Calculated properties

NaLaAuP [F$\bar{4}$3m, #216] was studied in PET-OMat-S (machine-learned potential), where its isotropic shear modulus μ (Hill approximation) equals 22.28 GPa, its isotropic Young's modulus in the Voigt–Reuss–Hill (VRH) scheme equals 59.14 GPa, its C$_{11}$ equals 108.5 GPa, its C$_{12}$ equals 31.11 GPa, its C$_{44}$ equals 15.13 GPa and its Poisson's ratio (Hill) equals 0.327.